First-principles data

At the DFT-r2SCAN level, Bi-doped SiGe (F-43m, 6.25% of Si sites substituted, 1.5×10²¹ cm⁻³) (ordered alloy, periodic dopants in charge state q = 0, undoped lattice parameters from r2SCAN) (remark: the same calculation in HSE06 missed its lab check) shows a relative change in optical effective mass due to spin-orbit coupling for the undoped host with rigid bands at the same electron density of 0.0 %.
According to DFT-r2SCAN, β-phase Ga2O3 (C2/m) doped on O sites to H/(H + O) = 1.67 at.% (9.5×10²⁰ H atoms/cm³) (periodic array of neutral dopants, site beside 3 Ga (1 of them tetrahedral), at the undoped r2SCAN lattice, site symmetry m) (remark: the same calculation in HSE06 missed its lab check; another form is close in energy, and other methods may prefer it) has a relative change in optical effective mass due to spin-orbit coupling for the undoped host with rigid bands at the same electron density of 0.0 %.
At the DFT-r2SCAN level, Ge-doped ZnO (P63mc, 1.39% of Zn sites substituted, 5.9×10²⁰ cm⁻³) (host at its undoped r2SCAN lattice constants, with an ordered array of neutral impurities) (remark: the same calculation in HSE06 missed its lab check) shows a relative change in optical effective mass due to spin-orbit coupling for the undoped host with rigid bands at the same electron density of 0.0 %.